DFT results

Calculations on the (110) surface of BaCa2Mg (space group P4/mmm) (8.3 Å film) with r²SCAN yield a mean distance to the nearest neighbour of 3.563 Å, a distance between the film's outermost nuclei of 6.507 Å and a shortest distance between two atoms of 3.320 Å.
Calculations on Zn$_\text{Al}$ in orthorhombic Pt$_2$Al (space group Pnma) (1 in 8) with HSE yield a density of states within about 0.4 eV of the Fermi level of 0.278 states/eV per atom.
With GGA-PBEsol, we obtain for tetragonal Mg$_3$La$_4$Y (space group P4/mmm) a density of states within about 0.2 eV of the Fermi level of 1.175 states/eV per atom, a shear modulus (Hill average) of 20.19 GPa, a Young's modulus (Hill average) of 50.94 GPa, an elastic constant C11 of 50.67 GPa, an elastic constant C12 of 25.47 GPa and an elastic constant C13 of 31.04 GPa.
Calculations on Sb$_\text{Te}$ in trigonal Ti$_3$S$_5$Te (space group P3m1) (1 in 4) with MS0 (remark: doubtful: it includes the strain energy of another functional's geometry) yield a substitution energy of 0.88 eV.